1. non-defect O atom near the interface of a-InGaZnO4 with an a-SiO2 overlayer, 1.3 Å into the amorphous InGaZnO4 from interface 1, total charge +1, reaction: O-H → H on another O, sought towards the channel's middle: r²SCAN + harmonic transition-state theory (remark: one path at one site in one model; may include a change elsewhere in the stack; only H's modes are counted; no tunnelling; not checked against measurements) H/D KIE for the forward step at 125 °C 3.3, H/D KIE for the forward step at 400 °C 2.2, ratio of reverse rate constants for H and D, kr(H)/kr(D), at 125 °C 3.2, ratio of reverse rate constants for H and D, kr(H)/kr(D), at 400 °C 2.1
2. near-interface As dangling bond back-bonded to one Al, one Ga and one In in Al2O3/As-terminated In0.5Ga0.5As(001), 1.1 Å into the In0.5Ga0.5As from interface 1, the upper As-terminated (001) face of In0.5Ga0.5As against Al2O3, total charge -1, reaction: As-H + H in a bond of the channel → bare As + H2: r²SCAN + harmonic transition-state theory (remark: one path at one site in one model; the bonds that change differ from those named; the H2 is bound to the site; only H's modes are counted, with one too many at the saddle; no tunnelling; not checked against measurements) H/D KIE for the forward step at 125 °C 0.7, H/D KIE for the forward step at 400 °C 0.8
3. near-interface oxygen vacancy in a-HfO2/a-InGa3Zn2O8, 0.2 Å into the amorphous HfO2 from interface 1, total charge +2, reaction: H in the O vacancy + H on a nearby anion → the vacancy + H2: r²SCAN + harmonic transition-state theory (remark: one path at one site in one model; the reactants have a lower arrangement; only H's modes are counted; no tunnelling; not checked against measurements) H/D KIE for the forward step at 125 °C 2.5, H/D KIE for the forward step at 400 °C 1.9
4. near-interface N vacancy in Al2O3/GaN(0001), 4.1 Å into the GaN from interface 1, the Ga face, (0001), of GaN against Al2O3, total charge +2, reaction: H in the N vacancy → the vacancy + H on a nearby anion: r²SCAN + harmonic transition-state theory (remark: one path at one site in one model; only H's modes are counted; no tunnelling; not checked against measurements) H/D KIE for the forward step at 125 °C 1.2, H/D KIE for the forward step at 400 °C 1.3
5. a Si dangling bond (backed by two O and one Si) near the interface of SiO2 on Si(110), 1.4 Å into the amorphous SiO2 from interface 1, total charge 0, reaction: Si-H → bare Si + H on a nearby anion: r²SCAN + harmonic transition-state theory (remark: one path at one site in one model; only H's modes are counted; no tunnelling; the same calculation in HSE06 missed its lab check) H/D KIE for the forward step at 125 °C 2.1, H/D KIE for the forward step at 400 °C 1.7, ratio of reverse rate constants for H and D, kr(H)/kr(D), at 125 °C 4.4, ratio of reverse rate constants for H and D, kr(H)/kr(D), at 400 °C 2.5
6. a Si dangling bond (backed by one Ge, one O and one Si) near the interface of HfO2/SiO2 on Si0.5Ge0.5(001) strained to Si, 0.7 Å into the Si0.5Ge0.5 from interface 1, the upper (001) face of Si0.5Ge0.5 against SiO2, total charge 0, reaction: Si• + H2O → Si-OH + H: r²SCAN + harmonic transition-state theory (remark: one path at one site in one model; the released atom ends up bonded, not free; only H's modes are counted, with one too many at the saddle; no tunnelling; not checked against measurements) H/D KIE for the forward step at 125 °C 0.9, H/D KIE for the forward step at 400 °C 0.9
7. N dangling bond bonded to two Si, close to the interface of Si3N4 on (001) Si, 0.1 Å into the amorphous Si3N4 from interface 1, total charge 0, reaction: N-H → bare N + H in a nearby bond: r²SCAN + harmonic transition-state theory (remark: one path at one site in one model; only H's modes are counted; no tunnelling; not checked against measurements) H/D KIE for the forward step at 125 °C 4.7, H/D KIE for the forward step at 400 °C 2.6, ratio of reverse rate constants for H and D, kr(H)/kr(D), at 125 °C 2.0, ratio of reverse rate constants for H and D, kr(H)/kr(D), at 400 °C 1.7
8. regular Zr-O bond near the a-ZrO2/a-SiO2 interface, 2.1 Å into the amorphous ZrO2 from interface 1, total charge 0, reaction: Zr-O + H2 → Zr-H + H-O: r²SCAN + harmonic transition-state theory (remark: one path at one site in one model; only H's modes are counted; no tunnelling; not checked against measurements) H/D KIE for the forward step at 125 °C 1.2, H/D KIE for the forward step at 400 °C 1.6, ratio of reverse rate constants for H and D, kr(H)/kr(D), at 125 °C 3.2, ratio of reverse rate constants for H and D, kr(H)/kr(D), at 400 °C 2.2
9. non-defect O atom near the interface of a-In2O3 with an a-HfO2 overlayer, 0.6 Å into the amorphous In2O3 from interface 1, total charge +1, reaction: O-H → H on another O, sought towards the channel's middle: r²SCAN + harmonic transition-state theory (remark: one path at one site in one model; only H's modes are counted, with one too many at the saddle; no tunnelling; not checked against measurements) H/D KIE for the forward step at 125 °C 2.1, H/D KIE for the forward step at 400 °C 1.5, ratio of reverse rate constants for H and D, kr(H)/kr(D), at 125 °C 2.2, ratio of reverse rate constants for H and D, kr(H)/kr(D), at 400 °C 1.6
10. near-interface V_N, Si3N4 on the polar faces of Al0.25Ga0.75N, 1.2 Å into the amorphous Si3N4 from interface 1, the metal face, (0001), of Al0.25Ga0.75N against Si3N4, total charge +2, reaction: H in the N vacancy → the vacancy + H on a nearby anion: r²SCAN + harmonic transition-state theory (remark: one path at one site in one model; a higher saddle may be missing; more than one step, with one saddle converged; only H's modes are counted, with one too many at the saddle; no tunnelling; not checked against measurements) H/D KIE for the forward step at 125 °C 0.5, H/D KIE for the forward step at 400 °C 0.7
11. near-interface oxygen vacancy in a-HfO2/a-InGaZn4O7, 6.6 Å into the amorphous InGaZn4O7 from interface 2, total charge +2, reaction: H in the O vacancy + H on a nearby anion → the vacancy + H2: r²SCAN + harmonic transition-state theory (remark: one path at one site in one model; only H's modes are counted; no tunnelling; not checked against measurements) H/D KIE for the forward step at 125 °C 2.5, H/D KIE for the forward step at 400 °C 1.9, ratio of reverse rate constants for H and D, kr(H)/kr(D), at 125 °C 1.5, ratio of reverse rate constants for H and D, kr(H)/kr(D), at 400 °C 1.6
12. an O vacancy near the interface of amorphous Al2O3 on amorphous InGaZnO4, 5.1 Å into the amorphous Al2O3 from interface 2, total charge +2, reaction: H in the O vacancy + H on a nearby anion → the vacancy + H2: r²SCAN + harmonic transition-state theory (remark: one path at one site in one model; only H's modes are counted; no tunnelling; not checked against measurements) H/D KIE for the forward step at 125 °C 3.1, H/D KIE for the forward step at 400 °C 2.1
13. oxygen vacancy near the interface between amorphous Al2O3 and ZnO(11-20), 2.3 Å into the ZnO from interface 1, total charge +1, reaction: H in the O vacancy → the vacancy + H on a nearby anion: r²SCAN + harmonic transition-state theory (remark: one path at one site in one model; only H's modes are counted; no tunnelling; not checked against measurements) H/D KIE for the forward step at 125 °C 1.5, H/D KIE for the forward step at 400 °C 1.4
14. a regular Al-O bond near the interface of amorphous Al2O3 on amorphous In3GaZn2O8, 2.8 Å into the amorphous Al2O3 from interface 2, total charge 0, reaction: among the atoms of Al-O + HF, a step that breaks O-Al, Al-O, Al-O and O-H and forms Al-O, Al-O and O-H: r²SCAN + harmonic transition-state theory (remark: one path at one site in one model; a more direct path may be much lower; an end point may not be fully relaxed; more than one step, with one saddle converged; only H's modes are counted; no tunnelling; not checked against measurements) H/D KIE for the forward step at 125 °C 1.7, H/D KIE for the forward step at 400 °C 1.5, ratio of reverse rate constants for H and D, kr(H)/kr(D), at 125 °C 1.9, ratio of reverse rate constants for H and D, kr(H)/kr(D), at 400 °C 1.6
15. near-interface oxygen vacancy in a-HfO2/a-InGaZnO4, 6.7 Å into the amorphous InGaZnO4 from interface 2, total charge +1, reaction: H in the O vacancy → the vacancy + H on a nearby anion: r²SCAN + harmonic transition-state theory (remark: one path at one site in one model; only H's modes are counted; no tunnelling; not checked against measurements) H/D KIE for the forward step at 125 °C 2.0, H/D KIE for the forward step at 400 °C 1.6, ratio of reverse rate constants for H and D, kr(H)/kr(D), at 125 °C 5.2, ratio of reverse rate constants for H and D, kr(H)/kr(D), at 400 °C 2.7
16. near-interface oxygen vacancy in a-Al2O3/a-InGa3Zn2O8, 5.1 Å into the amorphous Al2O3 from interface 2, total charge 0, reaction: the O vacancy + H2 → 2 H on its cations: r²SCAN + harmonic transition-state theory (remark: one path at one site in one model; the reactants have a lower arrangement; only H's modes are counted; no tunnelling; not checked against measurements) H/D KIE for the forward step at 125 °C 2.7, H/D KIE for the forward step at 400 °C 2.3
17. Ge_2Si≡Ge• defect near the interface of SiO2 on unstrained Si0.25Ge0.75(001), 0.5 Å into the Si0.25Ge0.75 from interface 2, total charge 0, reaction: Ge• + H2 → Ge-H + H: r²SCAN + harmonic transition-state theory (remark: one path at one site in one model; the released atom ends up bonded, not free; more than one step, with one saddle converged; only H's modes are counted; no tunnelling; the same calculation in HSE06 missed its lab check) H/D KIE for the forward step at 125 °C 4.0, H/D KIE for the forward step at 400 °C 2.7
18. Si dangling bond with back-bonds to two Si and one Ge near the interface between the HfO2/SiO2 bilayer and Si0.75Ge0.25(001) pseudomorphic to Si, 0.4 Å into the Si0.75Ge0.25 from interface 1, the upper (001) face of Si0.75Ge0.25 against SiO2, total charge 0, reaction: Si-H → bare Si + H on a nearby anion: r²SCAN + harmonic transition-state theory (remark: one path at one site in one model; only H's modes are counted; no tunnelling; the same calculation in HSE06 missed its lab check) H/D KIE for the forward step at 125 °C 2.2, H/D KIE for the forward step at 400 °C 1.7, ratio of reverse rate constants for H and D, kr(H)/kr(D), at 125 °C 5.1, ratio of reverse rate constants for H and D, kr(H)/kr(D), at 400 °C 2.8
19. an O vacancy near the interface of amorphous Al2O3 on bixbyite In2O3(001), 5.1 Å into the amorphous Al2O3 from interface 2, total charge +1, reaction: H in the O vacancy → the vacancy + H on a nearby anion: r²SCAN + harmonic transition-state theory (remark: one path at one site in one model; an end point may not be fully relaxed; only H's modes are counted, with one too many at the saddle; no tunnelling; not checked against measurements) H/D KIE for the forward step at 125 °C 0.7, H/D KIE for the forward step at 400 °C 0.9
20. a Si dangling bond (backed by three O) near the interface of nitrided SiO2 on Si0.75Ge0.25(110) strained to Si, 6.1 Å into the amorphous SiO2 from interface 1, total charge 0, reaction: Si• + H2 → Si-H + H: r²SCAN + harmonic transition-state theory (remark: one path at one site in one model; only H's modes are counted; no tunnelling; the same calculation in HSE06 missed its lab check) H/D KIE for the forward step at 125 °C 5.1, H/D KIE for the forward step at 400 °C 3.0, ratio of reverse rate constants for H and D, kr(H)/kr(D), at 125 °C 2.2, ratio of reverse rate constants for H and D, kr(H)/kr(D), at 400 °C 1.8
21. threefold-coordinated Ga atom with one dangling bond and three N neighbours, near the interface between Si3N4 and the polar faces of GaN, 0.6 Å into the GaN from interface 1, the Ga face, (0001), of GaN against Si3N4, total charge +1, reaction: Ga-H + H on an anion → bare Ga + H2: r²SCAN + harmonic transition-state theory (remark: one path at one site in one model; only H's modes are counted; no tunnelling; not checked against measurements) H/D KIE for the forward step at 125 °C 3.9, H/D KIE for the forward step at 400 °C 2.3, ratio of reverse rate constants for H and D, kr(H)/kr(D), at 125 °C 2.6, ratio of reverse rate constants for H and D, kr(H)/kr(D), at 400 °C 2.2
22. O vacancy near the interface of amorphous SiO2 on monolayer MoS2, 2.5 Å into the amorphous SiO2 from interface 1, total charge 0, reaction: Si-Si + HF → Si-F + H-Si: r²SCAN+rVV10 + harmonic transition-state theory (remark: one path at one site in one model; only H's modes are counted; no tunnelling; not checked against measurements) H/D KIE for the forward step at 125 °C 4.0, H/D KIE for the forward step at 400 °C 2.5, ratio of reverse rate constants for H and D, kr(H)/kr(D), at 125 °C 2.3, ratio of reverse rate constants for H and D, kr(H)/kr(D), at 400 °C 1.8
23. near-interface N vacancy in SiO2/GaN(1-100), 0.5 Å into the GaN from interface 1, total charge +2, reaction: H in the N vacancy → the vacancy + H on a nearby anion: r²SCAN + harmonic transition-state theory (remark: one path at one site in one model; only H's modes are counted; no tunnelling; not checked against measurements) H/D KIE for the forward step at 125 °C 1.2, H/D KIE for the forward step at 400 °C 1.3, ratio of reverse rate constants for H and D, kr(H)/kr(D), at 125 °C 4.4, ratio of reverse rate constants for H and D, kr(H)/kr(D), at 400 °C 2.5
24. a regular Si-Si bond near the interface of SiO2 on Si0.5Ge0.5(001) strained to Si, 1.6 Å into the Si0.5Ge0.5 from interface 1, total charge +1, reaction: Si-H-Si → Si-Si + H on a nearby anion: r²SCAN + harmonic transition-state theory (remark: one path at one site in one model; only H's modes are counted; no tunnelling; not checked against measurements) H/D KIE for the forward step at 125 °C 2.2, H/D KIE for the forward step at 400 °C 1.7
25. a regular O atom near the interface of amorphous HfO2 on amorphous In3GaZn2O8, 6.6 Å into the amorphous In3GaZn2O8 from interface 2, total charge +1, reaction: O-H → H on another O, sought towards the channel's middle: r²SCAN + harmonic transition-state theory (remark: one path at one site in one model; may include a change elsewhere in the stack; only H's modes are counted; no tunnelling; not checked against measurements) H/D KIE for the forward step at 125 °C 3.0, H/D KIE for the forward step at 400 °C 2.0, ratio of reverse rate constants for H and D, kr(H)/kr(D), at 125 °C 3.6, ratio of reverse rate constants for H and D, kr(H)/kr(D), at 400 °C 2.3
26. an O vacancy near the interface of amorphous HfO2 on monolayer WS2, 6.1 Å into the amorphous HfO2 from interface 1, total charge +1, reaction: H in the O vacancy → the vacancy + H on a nearby anion: r²SCAN+rVV10 + harmonic transition-state theory (remark: one path at one site in one model; only H's modes are counted, with one too many at the saddle; no tunnelling; not checked against measurements) H/D KIE for the forward step at 125 °C 1.1, H/D KIE for the forward step at 400 °C 1.0, ratio of reverse rate constants for H and D, kr(H)/kr(D), at 125 °C 2.6, ratio of reverse rate constants for H and D, kr(H)/kr(D), at 400 °C 1.7
27. C dangling bond (three Si back bonds) near the interface of SiO2 with the polar faces of 4H-SiC, 0.8 Å into the 4H-SiC from interface 2, the C face, (000-1), of 4H-SiC against SiO2, total charge +1, reaction: among the atoms of C-H + H on an anion, a step that breaks C-H and C-H and forms H-H: r²SCAN + harmonic transition-state theory (remark: one path at one site in one model; a more direct path may be much lower; a higher saddle may be missing; only H's modes are counted; no tunnelling; the same calculation in HSE06 missed its lab check) H/D KIE for the forward step at 125 °C 2.1, H/D KIE for the forward step at 400 °C 1.5, ratio of reverse rate constants for H and D, kr(H)/kr(D), at 125 °C 1.0, ratio of reverse rate constants for H and D, kr(H)/kr(D), at 400 °C 1.2
28. near-interface Ge dangling bond with three Ge back-bonds at GeO2/Ge(001) in model 2, 0.2 Å into the Ge from interface 2, total charge 0, reaction: Ge• + H2 → Ge-H + H: r²SCAN + harmonic transition-state theory (remark: one path at one site in one model; the released atom ends up bonded, not free; only H's modes are counted; no tunnelling; not checked against measurements) H/D KIE for the forward step at 125 °C 4.9, H/D KIE for the forward step at 400 °C 2.9, ratio of reverse rate constants for H and D, kr(H)/kr(D), at 125 °C 3.7, ratio of reverse rate constants for H and D, kr(H)/kr(D), at 400 °C 2.1
29. an N vacancy near the interface of Al2O3 on Al0.25Ga0.75N(0001), 4.0 Å into the Al0.25Ga0.75N from interface 1, the Ga face, (0001), of Al0.25Ga0.75N against Al2O3, total charge +2, reaction: H in the N vacancy → the vacancy + H on a nearby anion: r²SCAN + harmonic transition-state theory (remark: one path at one site in one model; only H's modes are counted; no tunnelling; not checked against measurements) H/D KIE for the forward step at 125 °C 1.2, H/D KIE for the forward step at 400 °C 1.3
30. Si_3≡Si• defect near the interface of the HfO2/SiO2/Si(001) stack, 0.4 Å into the Si from interface 1, the upper (001) face of Si against SiO2, total charge +1, reaction: Si-H + H in a bond of the channel → bare Si + H2: r²SCAN + harmonic transition-state theory (remark: one path at one site in one model; only H's modes are counted; no tunnelling; the same calculation in HSE06 missed its lab check) H/D KIE for the forward step at 125 °C 1.9, H/D KIE for the forward step at 400 °C 1.6, ratio of reverse rate constants for H and D, kr(H)/kr(D), at 125 °C 2.4, ratio of reverse rate constants for H and D, kr(H)/kr(D), at 400 °C 2.2
31. a Si dangling bond (backed by three Si) near the interface of HfO2 on Si(001), 0.6 Å into the Si from interface 1, the upper (001) face of Si against HfO2, total charge 0, reaction: among the atoms of Si• + HF, a step that breaks Si-Si, Hf-F and O-H and forms Si-F, Si-H and O-Hf: r²SCAN + harmonic transition-state theory (remark: one path at one site in one model; a more direct path may be much lower; an end point may not be fully relaxed; more than one step, with one saddle converged; only H's modes are counted, with one too many at the saddle; no tunnelling; not checked against measurements) H/D KIE for the forward step at 125 °C 1.4, H/D KIE for the forward step at 400 °C 1.2